Compound; Space group; Functional; Result
monoclinic Cr₂NiS₄; C2/m; Boltzmann equation in r²SCAN; "wave-like tunneling fraction of the lattice thermal conductivity at 300 K from the Boltzmann transport equation with r2SCAN 2.66 %; r2SCAN BTE mode-averaged phonon linewidth normalized by frequency at 300 K 1.53 %"
nadorite (PbSbO₂Cl); -; Boltzmann equation in r²SCAN+rVV10; "wave-like tunneling fraction of the lattice thermal conductivity at 300 K from the Boltzmann transport equation with r2SCAN 9.43 %; lattice thermal conductivity anisotropy ratio κ_max/κ_min at 300 K (BTE, r2SCAN) 3.19; r2SCAN BTE phonon thermal conductivity κ_ph in the direction of poorest heat conduction at 300 K 1.11 W m⁻¹ K⁻¹; r2SCAN BTE mode-averaged phonon linewidth normalized by frequency at 300 K 3.59 %; κ_l,avg (300 K, phonon BTE, r2SCAN) 2.30 W m⁻¹ K⁻¹"
monoclinic YSb₃Te₆; P2₁/m; Boltzmann equation in r²SCAN+rVV10; "wave-like tunneling fraction of the lattice thermal conductivity at 300 K from the Boltzmann transport equation with r2SCAN 18.44 %; lattice thermal conductivity anisotropy ratio κ_max/κ_min at 300 K (BTE, r2SCAN) 3.25; r2SCAN BTE phonon thermal conductivity κ_ph in the direction of poorest heat conduction at 300 K 0.45 W m⁻¹ K⁻¹; r2SCAN BTE mode-averaged phonon linewidth normalized by frequency at 300 K 2.89 %; κ_l,avg (300 K, phonon BTE, r2SCAN) 0.85 W m⁻¹ K⁻¹"
cubic ordered In₀.₂₅Ga₀.₇₅As; P4̄3m; Boltzmann equation in r²SCAN+rVV10; "wave-like tunneling fraction of the lattice thermal conductivity at 300 K from the Boltzmann transport equation with r2SCAN 1.00 %; lattice thermal conductivity anisotropy ratio κ_max/κ_min at 300 K (BTE, r2SCAN) 1.00; r2SCAN BTE phonon thermal conductivity κ_ph in the direction of poorest heat conduction at 300 K 24.37 W m⁻¹ K⁻¹; r2SCAN BTE mode-averaged phonon linewidth normalized by frequency at 300 K 0.70 %; average κ_lat (r2SCAN+vdW, 300 K) 24.4 W m⁻¹ K⁻¹"
ilmenite sodium metaniobate; -; Boltzmann equation in r²SCAN; "wave-like tunneling fraction of the lattice thermal conductivity at 300 K from the Boltzmann transport equation with r2SCAN 7.47 %; lattice thermal conductivity anisotropy κ_max/κ_min at 300 K (dispersion-corrected r2SCAN) 2.11; lattice thermal conductivity along the least conductive direction at 300 K (dispersion-corrected r2SCAN) 2.89 W m⁻¹ K⁻¹; average frequency-normalised phonon broadening at 300 K from r2SCAN including dispersion interactions 2.62 %; average lattice thermal conductivity at 300 K (r2SCAN, dispersion-corrected for layered and chain structures) 5.02 W m⁻¹ K⁻¹"
orthorhombic lanthanum indium oxide; -; Boltzmann equation in r²SCAN; "wave-like tunneling fraction of the lattice thermal conductivity at 300 K from the Boltzmann transport equation with r2SCAN 12.19 %; lattice thermal conductivity anisotropy ratio κ_max/κ_min at 300 K (BTE, r2SCAN) 1.02; r2SCAN BTE phonon thermal conductivity κ_ph in the direction of poorest heat conduction at 300 K 3.90 W m⁻¹ K⁻¹; mean relative phonon linewidth at 300 K (r2SCAN) 3.3 %; κ_l,avg (300 K, phonon BTE, r2SCAN) 3.94 W m⁻¹ K⁻¹"
tetragonal BeCu₂GeTe₄; I4̄; Boltzmann equation in r²SCAN; "wave-like tunneling fraction of the lattice thermal conductivity at 300 K from the Boltzmann transport equation with r2SCAN 0.50 %; lattice thermal conductivity anisotropy ratio κ_max/κ_min at 300 K (BTE, r2SCAN) 1.10; r2SCAN BTE phonon thermal conductivity κ_ph in the direction of poorest heat conduction at 300 K 10.84 W m⁻¹ K⁻¹; r2SCAN BTE mode-averaged phonon linewidth normalized by frequency at 300 K 1.06 %; average κ_L (r2SCAN, 300 K) 11.55 W m⁻¹ K⁻¹"
Mo3N2; R-3m; Boltzmann equation in r²SCAN; "wave-like tunneling fraction of the lattice thermal conductivity at 300 K from the Boltzmann transport equation with r2SCAN 0.95 %; mean relative phonon linewidth at 300 K (r2SCAN) 1.3 %"